Simulation summary

formula, method, remark, "adatom adsorption energy E_ads (gas-phase atom as zero, negative if bound) [eV]"
a single Ti adatom on bare GaAs(110), rev-vdW-DF2, "the same calculation in r2SCAN+rVV10 missed its lab check on metal adatoms; the adatom is metastable, as it's lower once it enters or rearranges the surface; it lies within the top layers, so is no ordinary adatom; functionals disagree on its spin", -4.335